Simulation summary

a free-standing (100) film of 8 cation layers cut from tetragonal (P42/nmc) ZrO2 (indexed on a 3.6 × 3.6 × 5.2 Å cell, 2×1 cell, bare) was studied in r2SCAN+rVV10 (remark: not checked against measurements; it may have no barrier to the lower form; only metastable), where its effective coordination number (ECN) in cation layer 7, counting from the face with higher E_vac equals 6.3 and its effective coordination number (ECN) in cation layer 8, counting from the face with higher E_vac equals 5.5.
Within r2SCAN+rVV10, a free-standing Hf0.5Zr0.5O2 slab (parent phase: monoclinic P21/c, orientation: (110), cation layers: 8) (Hf and Zr planes interleaved one by one, top and bottom faces each gaining 3 O as peroxide per 38 Å² cell) (remark: not checked against measurements) is found to have an effective coordination number (ECN) in cation layer 7, counting from the face with higher E_vac of 7.5 and an effective coordination number (ECN) in cation layer 8, counting from the face with higher E_vac of 6.4.